First-principles data

## anhydrite III (anhydrous calcium sulfate) in P6222, neutral S self-interstitial, supercell of 36 atoms
r2SCAN results
calculated gap between filled and empty levels: 1.358 eV

## trigonal Cd3S2Se in P3m1, neutral antisite Cd on the Se sublattice, supercell of 24 atoms
HSE06@PBE results
remark: doubtful
calculated gap between filled and empty levels: 0.189 eV

## hexagonal MoSSe in P-6m2, N substitutional on S, 25% N substitution
r2SCAN results
calculated gap between filled and empty levels: 0.000 eV

## FeSi-type ruthenium monosilicide, Al substitutional on Ru, 12.5% Al substitution
revPBE results
calculated gap between filled and empty levels: 0.000 eV

## rhombohedral Hf3Si3N8 in R3, C substitutional on N (next to 3 Si), 12.5% C substitution
HSE06 results
calculated gap between filled and empty levels: 1.832 eV
net spin moment of the cell: 1 μB
largest spin moment on one atom: 0.394 μB

## rhombohedral Co3IrSi4 in R3
PBEsol0 results
calculated gap between filled and empty levels: 0.000 eV

## trigonal GaScYN3 in P3m1, neutral N monovacancy (next to 3 Ga and 3 Y), biaxial ε∥ = -3% on (0001), 24 atoms/cell
PBE results
calculated gap between filled and empty levels: 0.000 eV

## orthorhombic disilver oxide in Cmme, at a (110) biaxial strain of +1.6%
LDA results
calculated gap between filled and empty levels: 0.018 eV

## orthorhombic ordered Ge0.75Si0.25 in Pmn21, In substitutional on Si, 1 of 8 replaced
PBE results
calculated gap between filled and empty levels: 0.000 eV

## trigonal Ga4TeSeS2 in P3m1, neutral S monovacancy (site 1 of 2), supercell of 32 atoms
optB88-vdW results
calculated gap between filled and empty levels: 0.000 eV

## rhombohedral In4Ca4SbAs3 in R3m, P substitutional on Sb, 1 of 4 replaced
r2SCAN results
calculated gap between filled and empty levels: 0.061 eV

## Mo3WS8 in Imm2, neutral Mo interstitial, 24-atom cell
GFN1-xTB (tight binding) results
remark: doubtful: the cells may differ in a second way, such as a distortion that only some of them made, so their differences needn't come from the stated change
calculated gap between filled and empty levels: 0.000 eV

## trigonal HfSSe in P-3m1, Sb substitutional on S, 1 of 8 replaced
PBE results
calculated gap between filled and empty levels: 0.000 eV

## Y2Nb2N4SeS in P-6m2
SCAN results
calculated gap between filled and empty levels: 0.000 eV

## orthorhombic cadmium monoxide in Imm2, neutral Cd monovacancy, biaxial ε∥ = -1% on (110), 32 atoms/cell
PBEsol results
remark: doubtful: the moment doesn't fit the electron count, so bands are partly filled on this k-mesh
calculated gap between filled and empty levels: 0.000 eV

## tetragonal AlIn6As7 in I-4m2, neutral As self-interstitial, supercell of 28 atoms
r2SCAN results
calculated gap between filled and empty levels: 0.000 eV